Computed values

Crystal	Space group	Method	Valence-band spin splitting [meV]	k-linear spin-splitting coefficient of the valence band [eV Å]	Conduction-band spin splitting [meV]	CB spin-splitting coefficient α [eV Å]
RbSnF5	C2/c, No. 15	r2SCAN with spin–orbit coupling	0.00	0.00	0.00	0.00
La(NO3)3	P2_1/c, No. 14	r2SCAN with spin–orbit coupling	0.00	0.00	0.00	0.00